Relaxed structures from a DFT study of the aqueous cleavage of the Al-P bond of Al(OH)2(H2O)-PH2 (a cluster model of AlP) by HCl; 3 further explicit waters, its parts already together

They can include metastable forms and fragments. Learned potentials proposed many of the starting structures.

The reactants' complex (1 Al, 1 Cl, 13 H, 6 O and 1 P atoms, singlet), relaxed in B3LYP-D4 in a continuum of water:
22
pbc="F F F"
O -1.43 0.397 2.521
Al -1.138 0.557 0.82
O 0.68 0.828 0.738
O -1.323 -1.095 0.015
P -2.339 2.108 -0.462
Cl -0.041 -3.366 1.48
O 1.434 1.062 -1.8
O -0.373 -0.988 -2.393
O 2.035 -1.078 1.822
H -2.339 0.287 2.83
H 1.043 0.965 -0.186
H -0.982 -1.133 -0.945
H -0.927 -1.887 0.503
H -1.483 2 -1.594
H -1.667 3.24 0.078
H 1.254 0.109 1.189
H 1.183 1.916 -2.189
H 2.374 0.95 -2.016
H 0.321 -0.296 -2.289
H 0.101 -1.788 -2.668
H 2.2 -0.935 2.768
H 1.417 -1.853 1.779

The products' complex (1 Al, 1 Cl, 13 H, 6 O and 1 P atoms, singlet), relaxed in B3LYP-D4 in a continuum of water:
22
pbc="F F F"
O 1.604 -2.021 -0.522
Al 1.141 -0.874 0.709
O 1.779 0.746 0.558
O -0.654 -0.701 0.423
P -2.207 0.916 2.819
Cl 1.385 -1.654 2.721
O 0.504 -1.679 -2.977
O 0.669 2.221 -1.431
O -1.125 0.209 -1.87
H 2.53 -2.295 -0.575
H 1.11 1.744 -0.679
H 0.932 -1.868 -2.1
H -1.191 -0.229 1.109
H -1.943 0.523 4.155
H -3.611 1.031 2.968
H -0.927 -0.324 -0.522
H 0.062 -2.504 -3.228
H -1.917 2.291 3.003
H 0.282 3.017 -1.035
H -0.54 1.008 -1.822
H -0.607 -0.452 -2.399
H 2.724 0.895 0.695

An intermediate (1 Al, 1 Cl, 13 H, 6 O and 1 P atoms, singlet), relaxed in B3LYP-D4 in a continuum of water:
22
pbc="F F F"
O 1.172 -2.286 -0.409
Al -0.289 -1.124 0.134
O -1.565 -2.316 0.07
O 0.004 -0.065 -1.354
P -2.288 0.546 0.723
Cl 2.181 -1.3 -3.051
O 0.453 -0.536 1.618
O 0.266 2.451 -0.939
O 0.922 2.131 1.657
H 1.053 -3.248 -0.338
H -1.341 -3.203 -0.245
H 0.113 0.951 -1.24
H 1.001 2.835 -1.442
H -3.329 0.71 -0.216
H -2.075 1.899 1.057
H 0.687 -0.371 -2.019
H 0.786 1.145 1.691
H 1.269 -0.984 1.884
H -3.063 0.164 1.84
H 0.565 2.438 0.011
H 1.616 -2.104 -1.293
H 1.86 2.266 1.86

An intermediate (1 Al, 1 Cl, 13 H, 6 O and 1 P atoms, singlet), relaxed in B3LYP-D4 in a continuum of water:
22
pbc="F F F"
O 1.446 -1.694 -0.959
Al 0.642 -0.854 0.352
O -0.344 0.395 -0.536
O -2.989 0.367 2.744
P -0.833 -2.022 1.769
Cl 2.075 0.236 1.603
O 0.635 1.608 -2.594
O 2.439 -0.34 -3.061
O -1.942 1.945 0.779
H 1.945 -2.495 -0.747
H 0.036 0.901 -1.338
H -2.428 -0.433 2.634
H -2.808 0.671 3.647
H 0.141 -2.79 2.46
H -1.217 -3.052 0.87
H -2.326 1.428 1.534
H 3.358 -0.098 -2.872
H 1.368 0.981 -2.84
H 2.141 -0.874 -2.276
H 1.075 2.435 -2.341
H -0.967 1.015 -0.021
H -1.448 2.67 1.192

An intermediate (1 Al, 1 Cl, 13 H, 6 O and 1 P atoms, singlet), relaxed in B3LYP-D4 in a continuum of water:
22
pbc="F F F"
O -0.142 -0.18 3.072
Al -0.084 0.029 1.333
O 1.738 0.637 1.238
O 0.161 -1.255 0.145
P -2.604 -0.934 1.38
Cl -1.003 1.915 0.578
O -0.957 -0.919 -2.286
O 2.709 0.959 -1.133
O 0.388 1.47 -2.443
H 0.663 0.034 3.564
H 2.154 0.768 0.315
H -0.583 -1.108 -1.383
H 1.08 -1.434 -0.101
H -3.575 -0.253 2.147
H -2.874 -2.248 1.827
H -0.087 0.603 -2.506
H -0.646 -1.643 -2.849
H -3.309 -0.986 0.157
H 1.9 1.113 -1.693
H 3.106 0.141 -1.469
H -0.05 1.907 -1.691
H 2.013 1.384 1.794
